Fe2Si(11-20) (P-3m1, #164), 3.9 Å thick | r2SCAN (remark: doubtful: it includes the strain energy of another functional's geometry) | surface energy 1.70 J/m2
Al2In3N4As(11-20) (R3m, #160), 7.0 Å thick | HSE06 (remark: doubtful: it includes the strain energy of another functional's geometry) | surface energy 0.88 J/m2
Cu2Ti3O(001) (P4_132, #213), 8.3 Å thick | PBEsol | surface energy 2.30 J/m2
Ir5Ta(010) (Cmmm, #65), 17.4 Å thick | r2SCAN | surface energy 2.86 J/m2
BiMgBaH(100) (P4/nmm, #129), 9.4 Å thick | r2SCAN+SOC (remark: doubtful: it includes the strain energy of another functional's geometry) | surface energy 0.60 J/m2
Ti2Te(100) (I4/mmm, #139), 8.7 Å thick | mBEEF (remark: doubtful: it includes the strain energy of another functional's geometry) | surface energy 1.40 J/m2
GaIn4AsSb4(100) (I-4m2, #119), 6.7 Å thick | SevenNet-l3i5 (machine-learned potential) | surface energy 0.34 J/m2
YSi2 (P6/mmm), (10-11) surface, 7.8 Å film | r2SCAN | surface energy 0.61 J/m2